{"compound": "wurtzite ZnO", "space_group": "P63mc", "system": "Na on Zn's site next to S on O's site, in its lowest form at each charge", "method": "DD-r2SCAN", "remark": "the pair may not be bound; not checked against measurements", "lowest principal value of the elastic dipole (positive if it expands the crystal) (charge -1, Fermi level at the valence band top) [eV]": 13.2, "middle principal value of the elastic dipole (positive if it expands the crystal) (charge -1, Fermi level at the valence band top) [eV]": 15.5, "highest principal value of the elastic dipole (positive if it expands the crystal) (charge -1, Fermi level at the valence band top) [eV]": 15.5}
{"compound": "a-InGaZnO4 obtained at a quenching rate of 270 K ps⁻¹", "system": "O atom (neighbours Ga at 1.87 Å (which has 4 O), In at 2.15 Å (4 O), In at 2.21 Å (6 O), In at 2.54 Å (6 O); 3.45 Å from the defect) at an O vacancy holding one H (charge 0; as H on metal; the missing O was bonded to 1 In, 1 Ga and 2 Zn; nearest metals Ga at 1.8 Å, Zn at 1.9 Å, Zn at 2.2 Å, In at 2.4 Å and Zn at 3.4 Å)", "method": "LAK on r2SCAN geometries", "remark": "not checked against measurements; a learned potential made the glass; it may ionize in a larger cell; this form is never the stable one in HSE06", "isotropic ¹⁷O hyperfine coupling [MHz]": -62.3, "principal ¹⁷O hyperfine value (smallest in size) [MHz]": -54.0, "principal ¹⁷O hyperfine value (middle in size) [MHz]": -54.3, "principal ¹⁷O hyperfine value (largest in size) [MHz]": -78.5}
{"compound": "homogeneous gas-phase protolytic reaction between SiHI2OH and H2O producing SiI2(OH)2 and H2", "method": "transition-state theory with Eckart tunneling on CCSD(T)//ωB97X-D3(BJ)", "remark": "the same calculation in ωB97M-V missed its lab check on rates; its basis overbinds saddles with such heavy atoms, so the barrier is probably too low", "log10 of the rate constant in cm³ molecule⁻¹ s⁻¹ (100 °C, high-pressure limit)": -32.9, "log10 of the rate constant in cm³ molecule⁻¹ s⁻¹ (200 °C, high-pressure limit)": -29.1, "log10 of the rate constant in cm³ molecule⁻¹ s⁻¹ (300 °C, high-pressure limit)": -26.4, "log10 of the rate constant in cm³ molecule⁻¹ s⁻¹ (400 °C, high-pressure limit)": -24.5}
{"compound": "an extra Ru atom in amorphous Y2Si2O7", "system": "charge +4, Fermi level at mid-gap, mean over cells' lowest sites", "method": "r²SCAN", "remark": "not checked against measurements; a learned potential made the glass", "solution energy (against a free Ru atom) [eV]": -0.80}
{"compound": "gas-phase reaction of ReCl5 with (CH3)3CNH2 to form Re((CH3)3CNH)Cl4 by proton transfer and HCl elimination", "method": "ωB97X-D3(BJ)", "Re-Cl distance (reacting bond in the first reactant) [Å]": 2.29, "Re-Cl Mayer bond order (reacting bond in the first reactant)": 1.04, "Hirshfeld charge on the Re in the first reactant [e]": 0.46, "H-N distance (reacting bond in the second reactant) [Å]": 1.02, "H-N Mayer bond order (reacting bond in the second reactant)": 0.99}
{"compound": "reaction W((CH3)3CN)2(N(CH3)2)2(g) + 6 (CH3)3CNH2(g) → W(s) + 12 CH3CH2CH3(g) + 5 N2(g)", "method": "r2SCAN+rVV10//rev-vdW-DF2", "remark": "this method missed its lab check, putting depositions too far uphill", "electronic reaction energy [eV]": -1.13, "reaction free energy with each gas at 1 bar (200 °C) [eV]": -9.32, "reaction free energy with each gas at 1 bar (300 °C) [eV]": -10.85, "reaction free energy with each gas at 1 bar (400 °C) [eV]": -12.36}
{"compound": "free-standing (110)-cut membrane of rutile-structured TiO2 (P42/mnm) comprising 4 cationic layers", "system": "2×1 supercell (38 Å²), on top and bottom faces alike 1 sets each of 3 O replaced by 2 N", "method": "HSE06 on r2SCAN+rVV10 geometries", "remark": "not checked against measurements", "surface energy (mean of both faces, relative to the crystal and free NH3 and H2O at 0 K) [J/m2]": 2.37, "energy change from the bare film (per 3 O replaced by 2 N, taking up NH3 and giving off H2O, negative if favorable) [eV]": 4.512, "magnitude of the difference between its faces' vacuum levels [eV]": 0.00, "change in ionisation energy from the bare film (from the bulk band edge, mean of both faces) [eV]": -1.00}
{"compound": "GaN", "system": "complex of B at the Ga position and interstitial F, charge 0, C1 but nearly Cs symmetry, atom: the defect's B, with 1 F and 3 N as neighbours", "method": "r²SCAN", "on-site force constant (stiffest axis, with all other atoms held) [eV/Å²]": 36.8, "on-site force constant (middle axis, with all other atoms held) [eV/Å²]": 17.1, "on-site force constant (softest axis, with all other atoms held) [eV/Å²]": 16.2}
{"compound": "Ta2N", "space_group": "P-31m", "system": "S migration by the interstitial mechanism, at rest S takes a site of N and pushes that atom out, at the highest saddle for diffusion within the (001) plane, S next to 6 Ta and 2 N, host Ta displaced off the lattice sites", "method": "r²SCAN", "remark": "rough, from a coarse k-mesh", "relaxation volume [Å³]": 14.6}
{"compound": "quartz-type GeO2", "system": "Mg at the Ge position, m = 4 μB (q = +2) and 3 μB (q = +1), metastable geometry for q = +2 and +1", "method": "r²SCAN", "remark": "the same atoms are lower as another defect; one charge would lose its carrier to a band; such energies were too low in their lab check", "vertical emission energy if radiative (electron capture at charge +2) [eV]": 3.98, "vertical photoionization energy (hole release from charge +2) [eV]": 0.24}
{"compound": "(0001) surface of β-Si3N4 bearing 6.0 NH2 and 6.0 NH per square nanometer", "system": "band of the bend of NH bonded to Hf and Si (mixed with the motion of the slab's own bonds; one mode per cell) at the reacting site before the step N-Hf(NH2)(NMe2)2* + NH3 → N-Hf(NH2)2(NMe2)* + HNMe2 (earlier: Hf(NMe2)4 binds at N-H and loses NMe2 as HNMe2, then NH3 replaces the grafted group's NMe2 with NH2, releasing HNMe2), computational cell 1.5 nm² in area", "method": "r2SCAN+rVV10", "remark": "such values missed their lab check in r2SCAN+rVV10", "harmonic wavenumber [cm-1]": 967}
{"compound": "N vacancy close to the GaN(0001)/Al2SiO5 interface", "system": "0.8 Å into the GaN from its (000-1) nitrogen-face interface with Al2SiO5 (interface 2)", "method": "r²SCAN", "remark": "one site in one model; one charge is only metastable; includes a wider rearrangement of the stack; the same calculation in HSE06 missed its lab check", "transition level above valence band of GaN (+1/0) [eV]": 2.80, "transition level above valence band of GaN (+1/-1) [eV]": 2.77, "transition level above valence band of GaN (0/-1) [eV]": 2.73}
{"compound": "H-covered Si(111) surface, apart from the reacting sites", "system": "reaction I* + H* → HI(g) (recombinative desorption) at two neighbouring top atoms (Ge-I and Ge-H), slab model with a 1.15 nm² lateral cell", "method": "rev-vdW-DF2//r2SCAN+rVV10", "remark": "r2SCAN+rVV10 missed its lab check on barriers; no saddle was found", "activation barrier [eV]": 2.71}
{"compound": "an S vacancy with added 2 H near the interface of amorphous HfO2 on monolayer WS2", "system": "1.5 Å into the monolayer WS2 from interface 1", "method": "HSE06+D3(BJ)", "remark": "one site in one model; its depth differs with its charge", "net spin moment (charge state 0) [μB]": 2, "largest Hirshfeld spin of one atom, on W (charge state 0) [μB]": 0.56}
{"compound": "C on O's site near the interface of amorphous SiO2 on amorphous InGaZnO4", "system": "5.4 Å into the amorphous InGaZnO4 from interface 1", "method": "HSE06", "remark": "one site in one model; a metastable level; the glass itself may hold the carrier; includes a wider rearrangement of the stack; an unsure charge correction; this method missed its lab check", "transition level above valence band of amorphous InGaZnO4 (+3/+2) [eV]": 2.12}
{"compound": "Zn2SnO4 (P4122) with 6.25% of the Zn sites occupied by Ge (1.5×10²¹ cm⁻³)", "system": "neutral impurity under periodic boundary conditions, site surrounded by 4 O, site-symmetry group 2, cell held at the undoped r2SCAN lattice, without spin-orbit coupling", "method": "LAK on r2SCAN geometries", "remark": "not checked against measurements; another form is close in energy, and other methods may prefer it; the conduction band edge is ill-defined", "shift on doping of the lowest level into which the conduction band edge splits [eV]": -0.915, "spectral weight of the lowest level into which the conduction band edge splits [%]": 56, "shift on doping of the second-lowest level into which the conduction band edge splits [eV]": 0.826, "spectral weight of the second-lowest level into which the conduction band edge splits [%]": 42}
{"compound": "amorphous Ga-Zn oxide (Ga:Zn = 2:1)", "system": "11 non-hydroxyl O atoms (those within 4 Å of the defect) at interstitial H (charge -1; as a hydroxyl; nearest metals Ga at 2.4 Å, Zn at 2.6 Å, Zn at 2.7 Å, Zn at 3.1 Å and Ga at 3.2 Å)", "method": "r²SCAN", "remark": "not checked against measurements; a learned potential made the glass; metals trap two of the electrons; without the cell's charged background, about 0.2 eV higher per unit of positive charge", "mean initial-state O 1s binding-energy shift (relative to the same atoms without the defect) [eV]": -0.02}
{"compound": "α-Al2O3", "space_group": "R-3c", "system": "complex of Hf at the Al position and Hf at the Al position, charge -1, spin 1/2, about Ci symmetry, nucleus: Hf with 6 O at 2.07 to 2.21 Å, part of the defect and with the most spin, mean of 2 alike", "method": "r2SCAN on HSE06 geometries", "net spin on the atom (in its Voronoi cell) [electrons]": 0.313}
{"compound": "amorphous Al2SiO5", "system": "one Ne atom, at one cell's bottleneck, in a ring of 3 Al, 3 Si and 6 O atoms, centred 1.65 Å from the nearest atom of the undisturbed glass, closest contact Ne to O 2.29 Å, at the transition state", "method": "r2SCAN+rVV10", "remark": "a learned potential made the glass; bonds of the glass change", "harmonic wavenumber of the guest with the glass held still (highest mode) [cm-1]": 350, "harmonic wavenumber of the guest with the glass held still (2nd highest mode) [cm-1]": 240}
{"compound": "B diffusion away from the bulk at the Si-terminated NiSi2(111) surface", "system": "2.0 B/nm², most stable site at 2.58–5.16 Å depth → most stable site at depth ≤ 2.58 Å", "method": "r2SCAN+rVV10 on rescaled rev-vdW-DF2 geometries", "remark": "not checked against measurements; the saddle leads to a state with a displaced host atom; not the effective barrier, as the route passes a lower minimum that would trap the atom", "energy of the saddle point relative to the starting site (without zero-point energy) [eV]": 0.20}
{"compound": "hexagonal La2O3", "space_group": "P-3m1", "system": "Al on La's site next to interstitial O, charge +1, spin 1/2, about C1 symmetry, nucleus: La with 8 O at 2.31 to 2.97 Å, 2.97 Å from the atom with the most spin", "method": "PBEsol on HSE06 geometries", "net spin on the atom (in its Voronoi cell) [electrons]": 0.000}
{"compound": "non-crystalline In–Ga–Zn oxide with [In]:[Ga]:[Zn] = 1:3:6", "system": "Zn atom (bonded to 4 O; 2.62 Å from the defect) at interstitial H (charge -1; as a hydroxyl; nearest metals Zn at 2.6 Å, Zn at 2.6 Å, Zn at 2.6 Å, Ga at 2.7 Å and Zn at 2.7 Å)", "method": "LAK on r2SCAN geometries", "remark": "such values missed their lab check; a learned potential made the glass; metals trap two of the electrons, and in HSE06 such forms are almost never as stable as charge +1; includes a lasting rearrangement of the glass", "quadrupole coupling C_Q of ⁶⁷Zn [MHz]": -24.0}
{"compound": "non-crystalline In–Ga–Zn oxide with [In]:[Ga]:[Zn] = 1:2:1", "system": "O atom (neighbours Zn at 1.91 Å (which has 4 O), Ga at 1.97 Å (4 O), Zn at 2.11 Å (5 O), In at 2.15 Å (6 O); 3.38 Å from the defect) at an O vacancy holding one H (charge 0; as H on metal; the missing O was bonded to 1 In, 1 Ga and 1 Zn; nearest metals Zn at 1.7 Å, Ga at 2.0 Å, In at 2.6 Å, Ga at 3.1 Å and Ga at 3.3 Å)", "method": "LAK on r2SCAN geometries", "remark": "a learned potential made the glass; it may ionize in a larger cell; this form is never the stable one in HSE06", "net s spin on the atom (in its PAW sphere) [electrons]": 0.005, "net p spin on the atom (in its PAW sphere) [electrons]": 0.041}
{"compound": "monoclinic HfO2", "system": "complex of Lu at the Hf position and Sc at the Hf position, charge -1, spin 1/2, about C1 symmetry, nucleus: O with 2 Hf at 2.03 to 2.12 Å and 1 Sc at 2.06 Å, 2.73 Å from the atom with the most spin", "method": "r2SCAN on HSE06 geometries", "remark": "this charge is never the stable one; in a test radical the isotropic part was over 25% off the all-electron value", "isotropic ¹⁷O hyperfine coupling a [MHz]": -15.1, "axial ¹⁷O hyperfine coupling b (A∥ = a + 2b) [MHz]": -13.7}
{"compound": "AlCl3* dissociation to AlCl2* and Cl* on the Al/Sc-terminated Al3Sc(111) surface at a preadsorbed N(CH3)2 coverage of 4.3 nm⁻²", "system": "slab area 1.16 × 10⁻¹⁴ cm² per cell", "method": "r2SCAN+rVV10//rev-vdW-DF2", "remark": "the same calculation in rev-vdW-DF2 missed its lab check on clean surfaces' barriers; the layer rearranges into a higher form than its reference, and a lower one may exist; the saddle has no imaginary mode on a rigid slab; the surface itself rearranges", "activation barrier from the adsorbed reactant [eV]": 0.42}
{"compound": "Ga:Hf0.5Zr0.5O2 in the antipolar Pbca phase, 12.5 cation% Ga, with compensating V_O on 3.12% of O sites", "system": "on a (111) polar-phase template at -2% epitaxial strain, in its own energetically favored orientation, one Hf14Zr14Ga4O62 quasirandom configuration", "method": "LDA", "remark": "not checked against measurements", "shortest edge of the pseudocubic cell [Å]": 4.930, "middle edge of the pseudocubic cell [Å]": 4.972, "longest edge of the pseudocubic cell [Å]": 5.138}
{"compound": "oxidation of SiF3-H at its Si-H bond by H2O2 with F⁻ ions in aqueous solution", "system": "3 extra explicit H2O, preassociated etchant at 1 mol/L, multistep oxidation", "method": "DLPNO-CCSD(T)/CBS//B3LYP-D4 plus ωB97M-V/SMD solvation", "remark": "this method missed its lab check; the change with temperature is unreliable", "log10 of the Eyring rate per bond in s⁻¹ (80 °C, 1 mol/L of preassociated etchant)": 0.5}
{"compound": "GaAs", "system": "complex of N at the As position and O at the As position, defect charge +1, Cs point symmetry", "method": "PBEsol at r2SCAN's lattice", "bond length N-Ga (the shortest at the defect, 64-site cell, one k-point) [Å]": 1.971, "mean distance from O to 3 Ga neighbours (for the defect's O, 64-site cell, one k-point) [Å]": 2.010}
{"compound": "otherwise bare InP(110)", "system": "reaction AsH2* → AsH* + H* (decomposition of an adsorbed fragment; the group's H moves to a surface P atom that is three or more bonds from its site) at two bonded surface atoms (In-AsH2 and P-H), slab model with a 1.47 nm² lateral cell", "method": "r2SCAN+rVV10", "Bader charge of the reacting As atom at the transition state [e]": -0.14, "Bader charge of the reacting H atom at the transition state [e]": 0.00}
{"compound": "(Y, Mo) co-doped anatase TiO2 (2 Y_Ti + 1 Mo_Ti in 16 f.u.)", "system": "lowest-energy arrangement identified, zero stress, space group P1, ideal anatase setting with a ≤ b, monodomain, clamped (constant-strain) response at 0 K", "method": "LDA", "remark": "the same calculation in r2SCAN+rVV10 missed its lab check; seems to include a switch that may be irreversible; the cell is polar, so this may be a frozen ferroelectric's response", "permittivity between fields of ±1 MV/cm (along b)": 76.5, "polarization induced by 1 MV/cm (along b, in the stiffer sense) [μC/cm²]": 4.17, "energy density stored at 1 MV/cm (along b, in the stiffer sense) [J/cm³]": 2.05, "polarization induced by 1 MV/cm (along b, in the softer sense) [μC/cm²]": 9.21, "energy density stored at 1 MV/cm (along b, in the softer sense) [J/cm³]": 2.62}
{"compound": "reaction Ru(cymene)* + O* → Ru(cyclo[C(C(CH3)2)CHCHC(CH3)CHCH])* + OH* on Ru(10-11)", "system": "cymene: p-cymene", "method": "harmonic transition-state theory on RPBE//rev-vdW-DF2", "remark": "an adsorbate's ring lies on the surface, and has nearly left its metal; the barrier may be too low, as DFT didn't follow the whole path", "log10 of the backward rate constant in s⁻¹ (300 °C, per site at unit coverages)": 8.6}
{"compound": "heavily Be-doped InAlP2 (P-4m2) with 6.25% substitution on the In sublattice (6.8×10²⁰ cm⁻³)", "system": "ordered alloy, neutral dopants in a periodic supercell, undoped r2SCAN lattice parameters, without SOC", "method": "HSE06 on r2SCAN geometries", "remark": "not checked against measurements", "Fermi level below the valence band edge [eV]": 0.220, "Fermi level below the conduction band edge [eV]": 2.469}